amorphous Si71Y29 oxide / DFT-r2SCAN (remark: a learned potential made the glass) / formation energy: -3.154 eV/atom
a-Si-O-N (N/(N+O) = 0.28) / DFT-r2SCAN (remark: a learned potential made the glass) / formation energy: -2.282 eV/atom
a-SiYOx (Si:Y = 61:39) / DFT-r2SCAN (remark: a learned potential made the glass) / formation energy: -3.246 eV/atom
amorphous Si55Al28La17 oxide / DFT-r2SCAN (remark: a learned potential made the glass) / formation energy: -3.113 eV/atom
a-AlLaSiOx (Al:La:Si = 36:36:28) / DFT-r2SCAN (remark: a learned potential made the glass) / formation energy: -3.317 eV/atom
a-Al-Si-La-O-N (cation ratio Al:Si:La = 55:36:9, N/(N+O) = 0.19) / DFT-r2SCAN (remark: a learned potential made the glass) / formation energy: -2.707 eV/atom
a-La-Si-Ti-O-N (cation ratio La:Si:Ti = 48:47:5, N/(N+O) = 0.1) / DFT-r2SCAN (remark: a learned potential made the glass) / formation energy: -3.165 eV/atom
a-Ge–As–Se (28 at.% Ge, 6 at.% As and 66 at.% Se) / r2SCAN+D3 (remark: a learned potential made the glass) / formation energy: -0.159 eV/atom
a-TaAlLaOx (Ta:Al:La = 36:35:29) / DFT-r2SCAN (remark: a learned potential made the glass) / formation energy: -3.265 eV/atom
a-As–Te–Se (38 at.% As, 34.1 at.% Te and 27.9 at.% Se) / r2SCAN+D3 (remark: a learned potential made the glass) / formation energy: 0.0533 eV/atom
a-SiTaOx (Si:Ta = 81:19) / DFT-r2SCAN (remark: a learned potential made the glass) / formation energy: -2.915 eV/atom
amorphous Ga11Ge8S81 / r2SCAN+D3 (remark: a learned potential made the glass) / formation energy: -0.180 eV/atom
a-LaSiOx (La:Si = 63:37) / DFT-r2SCAN (remark: a learned potential made the glass) / formation energy: -3.454 eV/atom
a-AlScSiOx (Al:Sc:Si = 48:29:23) / DFT-r2SCAN (remark: a learned potential made the glass) / formation energy: -3.232 eV/atom
a-Ge–Si–Sb–Se (10 at.% Ge, 7 at.% Si, 10 at.% Sb and 73 at.% Se) / r2SCAN+D3 (remark: a learned potential made the glass) / formation energy: -0.168 eV/atom
a-Ga–Si–Se (5 at.% Ga, 15 at.% Si and 80 at.% Se) / r2SCAN+D3 (remark: a learned potential made the glass) / formation energy: -0.206 eV/atom
a-Ge–As–Se (33 at.% Ge, 7 at.% As and 60 at.% Se) / r2SCAN+D3 (remark: a learned potential made the glass) / formation energy: -0.162 eV/atom
a-LaSiAlOx (La:Si:Al = 50:30:20) / DFT-r2SCAN (remark: a learned potential made the glass) / formation energy: -3.394 eV/atom
a-SiAlOx (Si:Al = 82:18) / DFT-r2SCAN (remark: a learned potential made the glass) / formation energy: -2.929 eV/atom
a-AlSiOx (Al:Si = 57:43) / DFT-r2SCAN (remark: a learned potential made the glass) / formation energy: -3.00 eV/atom
a-Ge–As–Te (11.5 at.% Ge, 24 at.% As and 64.5 at.% Te) / r2SCAN+D3 (remark: a learned potential made the glass) / formation energy: 0.0914 eV/atom
a-Al-Si-O-N (cation ratio Al:Si = 51:49, N/(N+O) = 0.33) / DFT-r2SCAN (remark: a learned potential made the glass) / formation energy: -2.334 eV/atom
a-Ga–Ge–As–Te–Se (11 at.% Ga, 11 at.% Ge, 12 at.% As, 31.7 at.% Te and 34.3 at.% Se) / r2SCAN+D3 (remark: a learned potential made the glass) / formation energy: -0.146 eV/atom
a-Si-Sc-O-N (cation ratio Si:Sc = 74:26, N/(N+O) = 0.09) / DFT-r2SCAN (remark: a learned potential made the glass) / formation energy: -2.891 eV/atom
a-Si-Al-O-N (cation ratio Si:Al = 94:6, N/(N+O) = 0.09) / DFT-r2SCAN (remark: a learned potential made the glass) / formation energy: -2.703 eV/atom
a-Ge–Si–Te–S (22 at.% Ge, 11 at.% Si, 22.1 at.% Te and 44.9 at.% S) / r2SCAN+D3 (remark: a learned potential made the glass) / formation energy: -0.281 eV/atom
a-Ge–As–Te–Se (18 at.% Ge, 27 at.% As, 28.6 at.% Te and 26.4 at.% Se) / r2SCAN+D3 (remark: a learned potential made the glass) / formation energy: -0.00313 eV/atom
a-AlSiTaOx (Al:Si:Ta = 54:37:9) / DFT-r2SCAN (remark: a learned potential made the glass) / formation energy: -3.002 eV/atom
a-Ge–Sb–Se (24 at.% Ge, 12 at.% Sb and 64 at.% Se) / r2SCAN+D3 (remark: a learned potential made the glass) / formation energy: -0.191 eV/atom
a-MgSiLaOx (Mg:Si:La = 46:42:12) / DFT-r2SCAN (remark: a learned potential made the glass) / formation energy: -3.054 eV/atom
a-Si-Ta-O-N (cation ratio Si:Ta = 69:31, N/(N+O) = 0.12) / DFT-r2SCAN (remark: a learned potential made the glass) / formation energy: -2.649 eV/atom
a-Si–As–Se (11.5 at.% Si, 34 at.% As and 54.5 at.% Se) / r2SCAN+D3 (remark: a learned potential made the glass) / formation energy: -0.145 eV/atom